amorphous La2Si2O7, one Ne atom, at one cell's lowest site, centred 2.39 Å from the nearest atom of the undisturbed glass, closest contact Ne to O 2.57 Å by rev-vdW-DF2 on r2SCAN+rVV10 geometries (remark: not checked against measurements; a learned potential made the glass) -> insertion energy (from the gas phase, negative when bound) 0.30 eV